Calculated properties

Calculations on an isolated Sn adatom at the A step of stepped Ag(111) (square microfacet) with GGA-PBEsol yield an energy at the step's foot relative to the terrace of -0.860 eV.